DFT results

Within r²SCAN, LaCo2B2 (I4/mmm) ([001] axis strained by +3%, remaining dimensions unchanged) (remark: doubtful) is found to have an energy relative to the unstrained cell of 6.958 meV/atom. Within PET-OMAD-S+D3(BJ) (machine-learned potential), MgV2O2F8 (C2/m) (+1% biaxial strain in the (001) plane) is found to have an energy relative to the unstrained cell of 0.650 meV/atom and a mean in-plane stress, positive in tension of 0.724 GPa. WO3 (tungsten trioxide) (Pbcn) (biaxially strained by -2% in the (001) plane) was studied in r²SCAN, where its energy relative to the unstrained cell equals 2.018 meV/atom and its mean in-plane stress, positive in tension equals -1.231 GPa. Within mBEEF, MnGa2Al6 (P-62m) ([0001] axis strained by +2%, remaining dimensions unchanged) is found to have an energy relative to the unstrained cell of 2.802 meV/atom and a uniaxial stress, positive in tension of 1.958 GPa. Zr3TiC2Sn2 (P3m1) (under uniaxial strain of +2.4% in the [11-20] direction) was studied in PET-OMAD-S (machine-learned potential), where its energy relative to the unstrained cell equals 5.282 meV/atom and its uniaxial stress, positive in tension equals 4.193 GPa. Within PBEsol, Hg3ZnS2Te2 (P3m1) (biaxially strained by -2.4% in the (0001) plane) is found to have an energy relative to the unstrained cell of 9.205 meV/atom and a mean in-plane stress, positive in tension of -2.147 GPa. SrCaPd2CuGe3 (P1) (under uniaxial strain of +2% in the [001] direction) was studied in MACE-MPA-0 (machine-learned potential), where its energy relative to the unstrained cell equals 1.871 meV/atom and its uniaxial stress, positive in tension equals 1.452 GPa. Within SevenNet-0 (machine-learned potential), SrSbVO5 (P-1) (-3% biaxial strain in (100), no Poisson relaxation) is found to have an energy relative to the unstrained cell of 6.215 meV/atom and a mean in-plane stress, positive in tension of -2.240 GPa. Within SevenNet-l3i5 (machine-learned potential), Rh8Cu (I4/mmm) (under +4.5% shear between [001] and [100]) is found to have an energy relative to the unstrained cell of 12.57 meV/atom and a shear stress of 6.376 GPa. Within PET-OMat-S (machine-learned potential), K3SbO4 (P-43n) (-3% biaxial strain in the (001) plane) is found to have an energy relative to the unstrained cell of 8.694 meV/atom and a mean in-plane stress, positive in tension of -2.295 GPa. MgAg2SnSe4 (I-42m) (+1.5% biaxial strain in the (110) plane) was studied in PBEsol, where its energy relative to the unstrained cell equals 2.484 meV/atom and its mean in-plane stress, positive in tension equals 1.058 GPa. TaMoC2 (P-6m2) (under +4.5% shear between [0001] and [11-20]) was studied in PET-OMat-S (machine-learned potential), where its energy relative to the unstrained cell equals 11.25 meV/atom and its shear stress equals 7.218 GPa. Within SevenNet-l3i5 (machine-learned potential), LuBiO2 (R-3m) (-0.75% uniaxial strain along [0001]) is found to have an energy relative to the unstrained cell of 0.757 meV/atom and a uniaxial stress, positive in tension of -1.857 GPa. Cu2CdGeSe2Te2 (C2) (biaxially strained by -2.4% in the (010) plane) was studied in PBEsol, where its energy relative to the unstrained cell equals 5.976 meV/atom and its mean in-plane stress, positive in tension equals -1.571 GPa. Within r²SCAN, N-niobium pentoxide (biaxially strained by +1.5% in the (100) plane) is found to have an energy relative to the unstrained cell of 5.154 meV/atom and a mean in-plane stress, positive in tension of 3.873 GPa. Within SevenNet-0 (machine-learned potential), Ga2S2Te (I41md) (-2% biaxial strain in the (110) plane) is found to have an energy relative to the unstrained cell of 2.333 meV/atom and a mean in-plane stress, positive in tension of -0.707 GPa. Within PBEsol, a sheet of Ge2SeTe (-0.75% biaxial strain in its plane) is found to have an energy relative to the unstrained cell of 1.252 meV/atom and a mean in-plane stress, positive in tension of -0.524 N/m. Within r2SCAN+D3(BJ)-ATM, ilmenite cadmium metastannate (R-3) (under uniaxial strain of -1.2% in the [1-100] direction) is found to have an energy relative to the unstrained cell of 1.049 meV/atom and a uniaxial stress, positive in tension of -2.151 GPa. Within PBEsol, ZrCo5 (F-43m) ([111] axis strained by -3.6%, remaining dimensions unchanged) is found to have an energy relative to the unstrained cell of 17.96 meV/atom and a uniaxial stress, positive in tension of -13.47 GPa. Within r2SCAN+rVV10, Ba2UZnO6 (Fm-3m) (+1.5% biaxial strain in the (001) plane) is found to have an energy relative to the unstrained cell of 3.358 meV/atom and a mean in-plane stress, positive in tension of 2.368 GPa. ScCuPb (P-62m) (biaxially strained by +0.8% in the (10-10) plane) was studied in PET-MAD-S 1.6 (machine-learned potential), where its energy relative to the unstrained cell equals 1.066 meV/atom and its mean in-plane stress, positive in tension equals 1.121 GPa. Within vdW-DF-C09, ZnHgSSe (P3m1) (biaxially strained by -1.5% in the (10-10) plane) is found to have an energy relative to the unstrained cell of 2.371 meV/atom and a mean in-plane stress, positive in tension of -1.134 GPa. Within PET-OMat-S (machine-learned potential), Mn2Al3Ga3 (C222) (-2.4% biaxial strain in the (001) plane) is found to have an energy relative to the unstrained cell of 11.57 meV/atom and a mean in-plane stress, positive in tension of -5.387 GPa. CsInMo2O8 (P-3m1) (under uniaxial strain of +1.2% in the [11-20] direction) was studied in r²SCAN, where its energy relative to the unstrained cell equals 0.457 meV/atom and its uniaxial stress, positive in tension equals 0.723 GPa.